[r2SCAN] PtBaSeO6 (space group P312, No. 149): bulk over shear modulus = 2.51, longitudinal sound speed = 5.15 km/s, transverse sound speed = 2.63 km/s, mean sound speed = 2.94 km/s, Debye temperature = 360 K, minimum lattice thermal conductivity = 0.98 W/(m K)
[r2SCAN] Pu2C3-type lutetium sesquicarbide: nearest neighbours (C–C) = 1.34 Å, nearest neighbours (Lu–C) = 2.42 Å